Relaxed structures from a DFT study of these cases:
- an O dangling bond (backed by two Al) with Cl in place of the O near the interface of amorphous Al2O3 on monolayer WSe2
- an O dangling bond (backed by two Al) near the interface of amorphous Al2O3 on monolayer WSe2

They can include metastable forms and reference structures, such as a clean host or a free molecule. Learned potentials proposed many of the starting structures, and made any amorphous part.

A periodic cell (Al64ClH7O99Se32W16), relaxed in r2SCAN+rVV10:
219
Lattice="13.1978 0 0 0 11.4296 0 0 0 19.3007" pbc="T T T"
Se 3.906 0.756 1.516
Se 7.224 0.77 1.54
Se 2.247 3.6 1.534
Se 5.566 3.598 1.538
Se 3.91 6.431 1.487
Se 0.584 6.452 1.539
Se 7.225 6.456 1.528
Se 2.249 9.322 1.49
Se 5.575 9.333 1.486
Se 8.871 9.34 1.536
Se 12.142 9.343 1.538
Se 0.611 0.748 1.557
Se 10.51 0.778 1.575
Se 8.854 3.627 1.586
Se 12.127 3.656 1.627
Se 10.503 6.495 1.598
W 3.923 8.347 3.126
W 0.614 2.663 3.226
W 3.903 2.654 3.199
W 7.206 2.662 3.229
W 2.263 5.51 3.186
W 5.557 5.513 3.188
W 8.851 5.529 3.242
W 0.603 8.367 3.174
W 7.204 8.374 3.175
W 10.507 8.398 3.23
W 2.269 11.223 3.186
W 5.558 11.231 3.179
W 8.854 11.234 3.22
W 12.168 11.237 3.224
W 10.493 2.672 3.259
W 12.152 5.543 3.261
Se 3.91 6.472 4.836
Se 2.296 9.276 4.782
Se 5.534 9.313 4.821
Se 3.911 0.743 4.859
Se 7.189 0.744 4.878
Se 10.507 0.749 4.899
Se 0.637 0.755 4.867
Se 2.268 3.619 4.879
Se 5.541 3.617 4.875
Se 8.836 3.622 4.92
Se 12.167 3.619 4.918
Se 0.634 6.479 4.87
Se 7.182 6.489 4.869
Se 10.497 6.503 4.911
Se 8.828 9.32 4.865
Se 12.181 9.331 4.88
H 1.473 7.928 7.081
H 9.58 6.251 7.399
Cl 1.798 10.569 7.542
O 12.399 0.623 7.723
H 7.517 8.534 7.694
O 7.023 9.364 7.81
O 9.758 10.301 7.776
O 9.486 5.456 7.928
Al 10.675 0.438 8.046
O 1.429 2.356 7.956
O 1.366 7.565 7.971
O 6.891 6.133 8.115
O 9.144 1.164 8.228
O 4.29 7.518 8.153
O 6.652 0.47 8.328
O 7.112 3.405 8.313
O 4.323 1.918 8.412
O 11.663 3.249 8.383
O 12.057 6.023 8.367
O 12.195 9.005 8.391
Al 8.075 10.912 8.373
Al 13.007 2.221 8.481
O 4.438 4.728 8.518
Al 5.426 8.906 8.571
Al 5.417 3.284 8.688
Al 12.907 7.407 8.724
Al 13.029 10.612 8.685
Al 10.931 4.764 8.844
Al 7.971 4.987 8.804
Al 5.412 6.293 8.922
O 4.357 10.24 8.9
Al 2.772 7.271 9.011
Al 5.113 0.421 9.058
Al 2.642 1.99 9.075
Al 8.307 2.369 9.109
Al 10.605 9.467 9.07
O 9.338 3.75 9.546
Al 2.621 10.198 9.709
O 11.399 11.047 9.677
O 2.305 5.78 9.818
O 6.05 7.952 9.876
O 9.78 8.232 9.895
O 2.751 0.498 10.072
O 0.81 10.088 10.076
O 8.379 10.511 10.116
O 13.189 1.73 10.248
Al 3.64 4.573 10.168
O 2.885 8.471 10.334
O 2.526 3.161 10.457
O 5.333 3.413 10.527
O 0.148 7.412 10.48
O 7.793 1.785 10.657
O 7.608 5.063 10.658
O 10.656 5.535 10.675
O 4.875 5.919 10.665
O 5.155 0.728 10.773
Al 0.997 5.922 11.044
Al 8.523 8.992 11.135
Al 11.966 0.754 11.173
O 0.084 4.433 11.287
Al 9.232 4.467 11.256
Al 10.702 7.284 11.296
Al 0.001 9.233 11.425
Al 8.575 0.305 11.466
Al 0.978 2.748 11.534
Al 6.218 1.885 11.558
Al 6.04 4.792 11.592
Al 5.74 7.736 11.56
Al 3.579 0.682 11.705
O 10.255 0.944 11.673
O 11.474 8.886 11.718
O 9.092 7.5 12.002
Al 2.774 7.989 12.081
O 6.89 8.993 12.054
O 10.441 3.496 12.165
Al 11.729 4.741 12.174
O 12.666 10.86 12.262
O 2.109 6.302 12.402
O 3.603 10.472 12.37
O 1.841 1.141 12.53
O 9.082 10.122 12.497
O 7.09 0.492 12.578
O 1.288 8.827 12.605
O 12.534 1.87 12.67
O 6.63 3.349 12.669
O 6.461 6.394 12.651
O 11.702 6.504 12.662
O 4.395 7.79 12.727
O 4.304 1.979 12.842
O 1.825 3.558 13.077
O 4.528 4.812 13.054
O 8.767 5.148 13.137
Al 10.827 10.036 13.086
Al 10.602 1.953 13.237
Al 8.121 6.782 13.184
Al 0.323 0.559 13.49
Al 7.336 9.696 13.645
Al 2.702 5.117 13.741
O 8.752 2.248 13.798
O 12.224 4.317 13.828
Al 2.758 2.013 13.92
Al 5.218 3.251 13.931
Al 5.069 6.472 13.87
Al 7.997 3.826 13.96
O 10.814 0.112 14.073
Al 3.94 10.387 14.056
Al 7.534 1.049 14.169
Al 11.826 7.116 14.293
Al 1.187 9.052 14.331
Al 0.504 3.633 14.379
O 7.888 8.067 14.376
O 10.982 8.73 14.388
O 5.578 9.99 14.62
O 0.506 10.626 14.729
O 7.933 10.909 14.813
O 3.34 0.49 14.859
O 0.968 1.943 14.86
O 6.164 1.872 14.948
O 6.562 4.387 14.879
O 3.592 6.234 14.856
O 2.886 9.141 14.868
O 10.999 2.362 15.001
O 3.669 3.283 14.975
O 1.408 5.021 15.017
O 0.221 7.709 14.971
Al 11.223 4.105 15.322
O 11.101 5.987 15.461
O 5.862 6.997 15.513
Al 10.651 0.698 15.754
O 9.383 4.22 15.872
Al 7.582 7.69 16.124
Al 10.579 9.005 16.133
O 12.829 3.684 16.236
O 8.956 1.25 16.406
Al 4.399 6.485 16.387
Al 5.77 10.202 16.397
O 9.432 7.759 16.543
Al 3.236 0.567 16.628
O 12.261 0.589 16.557
Al 0.304 1.921 16.646
Al 6.638 4.763 16.59
O 9.938 10.532 16.567
Al 0.214 10.648 16.564
Al 8.243 10.958 16.566
Al 6.097 1.821 16.721
Al 3.644 3.544 16.741
Al 0.904 4.904 16.704
Al 9.67 5.984 16.658
Al 3.042 9.024 16.679
Al 0.196 7.882 16.792
O 7.188 9.273 16.84
O 7.799 6.029 16.91
O 12.165 9.146 16.901
Al 8.98 2.872 17.006
O 4.867 4.853 17.03
O 1.355 9.243 17.023
O 4.085 10.44 16.986
O 6.6 0.203 17.092
O 1.532 0.57 17.075
O 4.343 1.928 17.164
O 7.171 3.162 17.274
O 2.049 3.733 17.35
O 3.722 7.653 17.391
O 0.364 6.337 17.48
O 10.541 5.488 18.102
O 10.284 2.903 18.17
H 11.446 5.823 18.163
H 11.857 2.427 18.347
O 12.855 2.237 18.386
H 10.474 3.862 18.35
H 0.066 2.942 18.907

A periodic cell (Al64ClH7O99Se32W16), relaxed in HSE06+D3(BJ):
219
Lattice="13.1978 0 0 0 11.4296 0 0 0 19.3007" pbc="T T T"
Se 6.048 9.67 1.447
Se 1.086 1.091 1.525
Se 4.379 1.101 1.485
Se 7.693 1.108 1.495
Se 10.975 1.096 1.545
Se 2.728 3.939 1.506
Se 6.04 3.938 1.506
Se 1.075 6.801 1.516
Se 4.392 6.77 1.462
Se 7.704 6.784 1.492
Se 10.986 6.814 1.542
Se 2.726 9.669 1.462
Se 9.345 9.668 1.487
Se 12.626 9.681 1.504
Se 9.325 3.963 1.562
Se 12.62 3.978 1.577
W 2.743 0.137 3.142
W 6.032 0.14 3.123
W 2.751 5.846 3.146
W 6.039 5.85 3.145
W 1.091 8.723 3.139
W 4.398 8.694 3.082
W 7.681 8.707 3.118
W 9.318 0.134 3.159
W 12.636 0.143 3.178
W 1.093 2.996 3.183
W 4.382 2.995 3.157
W 7.677 2.994 3.18
W 10.969 2.998 3.202
W 9.333 5.863 3.191
W 12.628 5.872 3.2
W 10.984 8.721 3.164
Se 2.787 9.639 4.742
Se 6.017 9.656 4.749
Se 1.103 1.086 4.82
Se 4.391 1.079 4.798
Se 7.66 1.073 4.811
Se 10.96 1.075 4.829
Se 9.315 3.948 4.848
Se 12.638 3.95 4.849
Se 2.745 3.952 4.824
Se 6.021 3.955 4.817
Se 1.115 6.824 4.792
Se 4.398 6.819 4.778
Se 7.665 6.827 4.807
Se 10.977 6.833 4.846
Se 9.306 9.65 4.786
Se 12.64 9.663 4.812
H 1.269 7.294 7.032
H 9.431 6.16 7.424
Cl 1.63 10.398 7.534
O 12.262 0.521 7.767
H 7.366 8.417 7.753
O 9.628 10.218 7.831
O 9.344 5.365 7.947
O 6.881 9.248 7.859
O 1.292 2.258 7.99
O 1.205 7.403 7.996
Al 10.55 0.343 8.143
O 6.745 6.03 8.135
O 4.14 7.404 8.178
O 6.516 0.357 8.336
O 9.02 1.075 8.259
O 6.98 3.304 8.336
O 4.193 1.815 8.429
O 11.536 3.157 8.4
O 11.904 5.931 8.392
O 12.047 8.9 8.429
Al 7.941 10.813 8.41
Al 12.874 2.125 8.511
O 4.302 4.612 8.534
Al 5.274 8.793 8.6
Al 5.287 3.178 8.713
Al 12.894 10.498 8.695
Al 7.83 4.891 8.821
Al 12.76 7.302 8.764
Al 10.791 4.666 8.857
Al 5.266 6.182 8.941
O 4.214 10.138 8.902
Al 2.621 7.159 9.033
Al 4.978 0.315 9.067
Al 2.512 1.889 9.092
Al 8.182 2.28 9.133
Al 10.471 9.372 9.114
O 9.207 3.664 9.565
Al 2.475 10.095 9.698
O 11.269 10.948 9.719
O 2.182 5.67 9.858
O 5.886 7.842 9.901
O 9.646 8.142 9.937
O 2.617 0.39 10.073
O 0.671 9.995 10.091
O 8.251 10.416 10.147
Al 3.51 4.462 10.184
O 13.046 1.647 10.278
O 2.731 8.374 10.338
O 2.397 3.054 10.474
O 5.202 3.301 10.54
O 0.017 7.31 10.509
O 7.661 1.683 10.668
O 7.473 4.961 10.67
O 10.521 5.446 10.702
O 4.739 5.795 10.675
O 5.018 0.625 10.781
Al 0.868 5.823 11.072
Al 11.838 0.665 11.208
Al 8.406 8.905 11.171
O 13.147 4.341 11.313
Al 9.099 4.387 11.273
Al 10.568 7.191 11.332
Al 13.067 9.145 11.444
Al 8.448 0.213 11.486
Al 0.846 2.654 11.548
Al 6.085 1.78 11.558
Al 5.904 4.688 11.593
Al 5.608 7.645 11.582
Al 3.44 0.582 11.709
O 10.123 0.861 11.689
O 11.348 8.791 11.744
O 8.962 7.41 12.035
Al 2.632 7.887 12.087
O 6.764 8.896 12.066
O 10.302 3.412 12.185
Al 11.593 4.65 12.193
O 12.533 10.767 12.283
O 1.971 6.208 12.426
O 3.465 10.383 12.382
O 1.698 1.051 12.534
O 8.959 10.036 12.514
O 6.958 0.399 12.581
O 1.156 8.733 12.616
O 12.393 1.774 12.693
O 6.485 3.244 12.666
O 6.317 6.297 12.652
O 11.56 6.408 12.689
O 4.255 7.687 12.725
O 4.159 1.88 12.843
O 1.686 3.46 13.087
O 4.388 4.709 13.055
O 8.61 5.053 13.134
Al 10.699 9.947 13.103
Al 10.466 1.867 13.249
Al 7.97 6.687 13.19
Al 0.189 0.472 13.506
Al 7.183 9.598 13.659
O 8.609 2.159 13.803
O 12.086 4.221 13.843
Al 2.565 5.013 13.751
Al 2.617 1.921 13.915
Al 5.072 3.149 13.923
Al 7.834 3.725 13.93
Al 4.925 6.36 13.865
O 10.678 0.024 14.08
Al 3.795 10.302 14.061
Al 7.396 0.957 14.169
Al 11.686 7.029 14.313
Al 1.049 8.963 14.338
Al 0.366 3.534 14.389
O 7.736 7.972 14.377
O 10.848 8.642 14.403
O 5.434 9.904 14.615
O 0.371 10.535 14.733
O 7.784 10.817 14.811
O 3.195 0.402 14.855
O 0.827 1.846 14.864
O 6.024 1.778 14.936
O 6.419 4.289 14.862
O 3.455 6.132 14.854
O 2.746 9.055 14.868
O 10.852 2.273 15.013
O 3.528 3.188 14.968
O 1.272 4.919 15.022
O 0.081 7.624 14.977
Al 11.084 4.016 15.33
O 10.974 5.898 15.484
O 5.724 6.885 15.502
Al 10.51 0.605 15.754
O 9.259 4.144 15.878
Al 7.441 7.598 16.122
Al 10.441 8.913 16.143
O 12.697 3.586 16.241
O 8.814 1.154 16.396
Al 4.264 6.392 16.378
Al 5.632 10.122 16.386
O 9.288 7.669 16.537
Al 3.091 0.482 16.619
O 12.122 0.49 16.553
Al 6.497 4.676 16.567
O 9.794 10.44 16.567
Al 0.076 10.554 16.561
Al 8.101 10.868 16.558
Al 5.957 1.732 16.706
Al 0.156 1.823 16.652
Al 3.506 3.454 16.731
Al 0.771 4.808 16.708
Al 9.528 5.895 16.669
Al 2.905 8.939 16.673
Al 0.06 7.79 16.795
O 7.041 9.184 16.829
O 7.655 5.94 16.899
O 12.028 9.052 16.909
Al 8.837 2.782 16.974
O 4.73 4.76 17.018
O 1.218 9.152 17.02
O 3.946 10.357 16.973
O 6.462 0.117 17.084
O 1.389 0.481 17.074
O 4.204 1.838 17.148
O 7.032 3.073 17.244
O 1.921 3.649 17.353
O 3.595 7.57 17.369
O 0.241 6.247 17.477
O 10.123 2.82 18.148
O 10.361 5.429 18.142
H 11.266 5.746 18.194
H 11.684 2.309 18.328
H 10.302 3.773 18.335
O 12.676 2.139 18.389
H 13.044 2.863 18.912

A periodic cell (Al64ClH7O99Se32W16), relaxed in HSE06+D3(BJ):
219
Lattice="13.1978 0 0 0 11.4296 0 0 0 19.3007" pbc="T T T"
Se 4.206 0.882 1.537
Se 4.216 6.551 1.511
Se 7.531 6.571 1.546
Se 2.549 9.448 1.513
Se 5.878 9.455 1.499
Se 9.176 9.456 1.548
Se 0.911 0.874 1.573
Se 7.524 0.892 1.555
Se 10.809 0.889 1.596
Se 2.556 3.724 1.556
Se 5.869 3.719 1.56
Se 9.155 3.746 1.612
Se 12.44 3.774 1.64
Se 0.898 6.582 1.562
Se 10.815 6.607 1.608
Se 12.453 9.463 1.565
W 4.226 8.474 3.128
W 0.921 2.783 3.229
W 4.208 2.777 3.208
W 7.506 2.78 3.235
W 2.568 5.633 3.196
W 5.864 5.634 3.195
W 9.159 5.648 3.245
W 0.916 8.492 3.194
W 7.508 8.493 3.173
W 10.811 8.512 3.228
W 2.568 11.349 3.193
W 5.859 11.352 3.179
W 9.151 11.35 3.219
W 12.468 11.359 3.233
W 10.796 2.787 3.261
W 12.464 5.665 3.261
Se 4.214 0.862 4.85
Se 4.218 6.6 4.828
Se 2.615 9.412 4.785
Se 5.838 9.435 4.802
Se 9.129 9.436 4.849
Se 0.934 0.881 4.864
Se 7.488 0.859 4.865
Se 10.795 0.861 4.889
Se 2.571 3.739 4.873
Se 5.845 3.74 4.868
Se 9.141 3.738 4.907
Se 12.472 3.738 4.902
Se 0.942 6.601 4.868
Se 7.49 6.611 4.857
Se 10.805 6.619 4.901
Se 12.478 9.449 4.871
H 9.522 6.237 7.413
H 1.423 8.412 7.503
Cl 1.698 10.494 7.499
H 7.421 8.496 7.716
O 12.368 0.59 7.796
O 9.733 10.254 7.837
O 9.438 5.45 7.949
O 6.949 9.328 7.862
O 1.357 2.375 7.986
O 1.331 7.591 8.024
Al 10.652 0.376 8.105
O 6.819 6.063 8.108
O 9.111 1.109 8.235
O 4.233 7.507 8.216
O 7.063 3.355 8.312
O 6.584 0.406 8.37
O 4.274 1.89 8.416
O 11.613 3.237 8.408
O 12.023 6.004 8.421
Al 8.026 10.87 8.4
Al 12.943 2.198 8.512
O 4.378 4.693 8.531
O 12.199 8.986 8.486
Al 5.368 3.257 8.69
Al 5.364 8.88 8.664
Al 7.917 4.945 8.803
Al 12.887 7.376 8.775
Al 13.079 10.589 8.761
Al 10.883 4.75 8.857
Al 5.357 6.257 8.932
Al 5.04 0.392 9.101
Al 2.586 1.973 9.059
Al 8.277 2.334 9.088
Al 2.716 7.264 9.072
Al 10.599 9.433 9.123
O 4.315 10.187 9.13
O 9.278 3.728 9.539
O 11.378 11.006 9.733
O 2.232 5.739 9.826
O 6.029 7.865 9.896
O 9.741 8.206 9.924
O 2.694 0.517 10.068
O 8.318 10.466 10.136
Al 3.578 4.544 10.168
O 0.857 10.043 10.178
O 13.117 1.696 10.279
Al 2.732 10.165 10.274
O 2.486 3.12 10.485
O 5.297 3.392 10.521
O 0.089 7.351 10.542
O 2.872 8.344 10.479
O 7.785 1.752 10.64
O 7.544 5.023 10.657
O 10.585 5.493 10.693
O 4.801 5.881 10.681
O 5.089 0.789 10.801
Al 0.919 5.837 11.047
Al 8.449 8.941 11.129
Al 11.903 0.704 11.201
Al 9.157 4.427 11.256
O 13.189 4.37 11.301
Al 10.627 7.241 11.317
Al 8.523 0.257 11.465
Al 6.237 1.886 11.52
Al 0.894 2.703 11.545
Al 13.145 9.169 11.454
Al 5.982 4.753 11.59
Al 5.647 7.667 11.566
Al 3.491 0.854 11.664
O 10.189 0.888 11.69
O 11.416 8.834 11.756
O 9.007 7.453 11.996
O 6.802 8.94 12.034
O 10.351 3.451 12.172
Al 11.637 4.693 12.186
Al 2.664 7.776 12.163
O 3.431 10.515 12.153
O 12.605 10.809 12.279
O 2.012 6.148 12.436
O 7.036 0.472 12.543
O 1.733 1.135 12.516
O 8.995 10.063 12.507
O 1.225 8.726 12.636
O 12.429 1.817 12.695
O 6.56 3.309 12.666
O 6.373 6.342 12.652
O 11.594 6.447 12.687
O 4.313 7.744 12.757
O 4.167 1.998 12.871
O 1.713 3.505 13.099
O 4.451 4.765 13.058
O 8.677 5.111 13.135
Al 10.743 9.981 13.099
Al 10.515 1.906 13.239
Al 8.029 6.737 13.166
Al 0.229 0.521 13.496
Al 7.265 9.648 13.603
O 8.665 2.209 13.796
O 12.123 4.269 13.843
Al 2.635 4.998 13.794
Al 2.634 1.993 13.92
Al 5.136 3.217 13.915
Al 4.985 6.402 13.873
Al 3.807 10.349 13.895
Al 7.944 3.798 13.998
O 10.717 0.056 14.075
Al 7.441 1.017 14.144
Al 11.709 7.06 14.309
Al 1.074 8.995 14.347
Al 0.397 3.584 14.399
O 7.784 8.019 14.352
O 10.88 8.677 14.404
O 5.448 9.989 14.486
O 0.408 10.578 14.712
O 3.215 0.426 14.768
O 2.8 9.111 14.776
O 7.804 10.866 14.784
O 6.06 1.831 14.911
O 0.868 1.893 14.864
O 6.465 4.341 14.865
O 3.5 6.177 14.851
O 10.894 2.31 15.008
O 3.553 3.277 14.963
O 1.316 4.953 15.046
O 0.104 7.648 14.967
Al 11.117 4.05 15.323
O 10.985 5.925 15.476
O 5.761 6.941 15.5
Al 10.545 0.642 15.745
O 9.241 4.163 15.812
Al 7.471 7.647 16.094
Al 10.479 8.956 16.143
O 12.726 3.624 16.244
Al 5.666 10.189 16.264
O 8.842 1.19 16.372
Al 4.303 6.435 16.378
Al 3.126 0.509 16.545
O 12.16 0.525 16.536
O 9.317 7.715 16.531
Al 0.115 10.595 16.535
Al 8.126 10.906 16.532
Al 6.53 4.715 16.572
Al 9.542 5.94 16.648
Al 2.964 8.983 16.592
O 9.82 10.479 16.556
Al 5.985 1.775 16.68
Al 0.192 1.859 16.651
Al 3.532 3.499 16.735
Al 0.8 4.842 16.726
Al 0.098 7.824 16.782
O 7.054 9.239 16.762
O 7.685 5.986 16.882
O 12.072 9.094 16.904
O 1.27 9.184 16.924
O 3.993 10.399 16.89
O 6.484 0.159 17.035
O 1.434 0.509 17.038
Al 8.86 2.813 16.957
O 4.764 4.804 17.021
O 4.227 1.87 17.097
O 7.059 3.108 17.239
O 3.615 7.623 17.338
O 1.949 3.679 17.365
O 0.268 6.288 17.477
O 10.159 2.849 18.111
O 10.354 5.432 18.113
H 11.248 5.77 18.211
H 11.719 2.323 18.325
H 10.327 3.8 18.321
O 12.709 2.141 18.384
H 13.08 2.828 18.953
